Calculated properties

hybrid DFT (HSE06) run on interstitial H near the interface of SiO2 on 4H-SiC(1-100), 5.6 Å into the amorphous SiO2 from interface 2, bonded to 1 O at charge +1, bonded to 1 O at charge -1 (remark: one site in one model; a metastable level; the H stays a proton, with its electrons on the stack's own atoms; this method missed its lab check) finished: thermodynamic charge-state transition energy (+1/0) measured from the valence band top of 4H-SiC = 2.78 eV, energy of the 4H-SiC CBM above the +1/0 transition level = 0.35 eV, E(+1/0) − EV, with EV of amorphous SiO2 = 5.13 eV, separation between the amorphous SiO2 conduction-band edge and the +1/0 trap level, EC − Et = 2.35 eV